DFT results

Hf2CN [R-3m]; GGA-PBEsol; N(E) within ~0.4 eV of EF 0.233 states/eV per atom
InSn [Pm-3m, #221]; GGA-PBEsol (remark: doubtful); N(E) within ~0.4 eV of EF 0.419 states/eV per atom
NbMoGe4 [Pmc2_1, #26], Sn_{Ge} defect (site 1 of 4), Sn doping level: 12.5%; LDA; N(E) within ~0.4 eV of EF 0.400 states/eV per atom
RhCo3 [P-6m2, #187], Pd_{Rh} defect, Pd doping level: 25%; GGA-PBEsol; N(E) within ~0.4 eV of EF 1.073 states/eV per atom; spin polarization P close to the Fermi level -34.04 %; net spin magnetic moment per cell 21.81 μB; largest local magnetic moment (spin contribution) 1.732 μB
VSi5C6 [P-4m2, #115], Sb_{Si} defect (site 3 of 3), Sb doping level: 10%; GGA-PBE; N(E) within ~0.4 eV of EF 0.243 states/eV per atom; spin polarization P close to the Fermi level 37.66 %; net spin magnetic moment per cell 1.401 μB; largest local magnetic moment (spin contribution) 0.656 μB
ZrWS4 [P-6m2, #187], vanadium on the Zr site, 1 in every 4 substituted; PBE+D3(BJ); N(E) within ~0.4 eV of EF 0.248 states/eV per atom; spin polarization P close to the Fermi level 37.26 %; net spin magnetic moment per cell 1.282 μB; largest local magnetic moment (spin contribution) 0.835 μB
HfZrB4 [Immm]; LDA; N(E) within ~0.4 eV of EF 0.096 states/eV per atom
PdNiAl3 [P3m1, #156], neutral Al_{i} defect, supercell size: 30 atoms; revPBE; N(E) within ~0.4 eV of EF 0.229 states/eV per atom
LaPt5 [P6/mmm, #191], Cu_{Pt} defect (6-fold site), Cu doping level: 10%; GGA-PBE; N(E) within ~0.4 eV of EF 0.674 states/eV per atom
C15 ScAl2 [Fd-3m, #227], Mg_{Sc} defect, 1 in every 8 substituted; LDA; N(E) within ~0.4 eV of EF 0.519 states/eV per atom
ordered Hf0.5Zr0.5N [P-6m2, #187]; GGA-PBE; N(E) within ~0.4 eV of EF 0.264 states/eV per atom
fcc sodium; r2SCAN+SOC; N(E) within ~0.4 eV of EF 0.488 states/eV per atom
InGaAsBi [Pmm2, #25], neutral V_{Bi} defect, 32-atom supercell at +2.4% (100) epitaxial strain, {100} in tetragonal indexing; RPBE; N(E) within ~0.4 eV of EF 0.195 states/eV per atom
CoP3 (cobalt triphosphide) [Im-3, #204], Ir_{Co} defect, 1 in every 8 substituted; rSCAN (remark: doubtful); N(E) within ~0.4 eV of EF 0.036 states/eV per atom
TaN (tantalum nitride) [P-6m2, #187], Hf_{Ta} defect, -2.4% equibiaxial strain parallel to (0001), Hf doping level 25%; revPBE; N(E) within ~0.4 eV of EF 0.325 states/eV per atom
NbSe2, sheet, under -0.75% of biaxial strain in its plane; LDA (remark: doubtful); N(E) within ~0.4 eV of EF 0.711 states/eV per atom
Co3Si [P6_3/mmc, #194]; AM05; N(E) within ~0.4 eV of EF 1.353 states/eV per atom
C15 NbCr2; GGA-PBE (remark: doubtful); N(E) within ~0.4 eV of EF 1.035 states/eV per atom
W2B [I4/mcm], neutral H interstitial, 24-atom cell; GGA-PBE; N(E) within ~0.4 eV of EF 0.519 states/eV per atom
Ta3V3B4 [P2/m, #10], N_{B} defect (site 1 of 2), N doping level: 12.5%; r²SCAN; N(E) within ~0.4 eV of EF 0.303 states/eV per atom
ordered Hf0.75Ti0.25N [Pm-3m, #221], Nb_{Ti} defect, 1 in every 4 substituted; GGA-PBEsol (remark: doubtful); N(E) within ~0.4 eV of EF 0.350 states/eV per atom
HfZrAl2N4 [P2/m, #10]; GGA-PBEsol; N(E) within ~0.4 eV of EF 0.230 states/eV per atom
Mg7La [P4/mmm, #123], neutral V_{Mg} defect (site 2 of 4), +2% biaxial strain in the (001) plane, 64-atom supercell; GGA-PBEsol; N(E) within ~0.4 eV of EF 0.568 states/eV per atom
Si2CGe [R3m, #160], neutral V_{C} defect, supercell size: 28 atoms; rSCAN; N(E) within ~0.4 eV of EF 0.162 states/eV per atom
ThSi2 [I41/amd]; GGA-PBEsol; N(E) within ~0.4 eV of EF 0.689 states/eV per atom
TaWSSe3 [P3m1, #156]; GGA-PBE (remark: doubtful); N(E) within ~0.4 eV of EF 0.349 states/eV per atom
HfMoCN [P3m1, #156], neutral Hf_{Mo} defect, supercell size: 36 atoms; LDA; N(E) within ~0.4 eV of EF 0.404 states/eV per atom
Ta4Co2N [Fd-3m, #227], neutral C_{i} defect, supercell size: 28 atoms; r²SCAN; N(E) within ~0.4 eV of EF 0.693 states/eV per atom; spin polarization P close to the Fermi level -17.54 %; net spin magnetic moment per cell 8.475 μB; largest local magnetic moment (spin contribution) 1.288 μB
W2CuAl5 [Cmmm, #65], Cr_{W} defect (next to 12 Al), +1.6% equibiaxial strain parallel to (110), Cr doping level 25%; BLYP; N(E) within ~0.4 eV of EF 0.268 states/eV per atom; spin polarization P close to the Fermi level 11.16 %; net spin magnetic moment per cell 0.132 μB; largest local magnetic moment (spin contribution) 0.218 μB
Be4TiV [F-43m, #216], Zr_{Ti} defect, Zr doping level: 25%; GGA-PBE; N(E) within ~0.4 eV of EF 0.522 states/eV per atom; spin polarization P close to the Fermi level -38.28 %; net spin magnetic moment per cell 10.12 μB; largest local magnetic moment (spin contribution) 1.433 μB
ZrTiN2 [Pm], Mo substituting for Ti (site 1 of 3), 1 in 6; GGA-PBE; N(E) within ~0.4 eV of EF 0.413 states/eV per atom
rock-salt zirconium nitride, C_{N} defect, C doping level: 25%; GGA-PBEsol; N(E) within ~0.4 eV of EF 0.285 states/eV per atom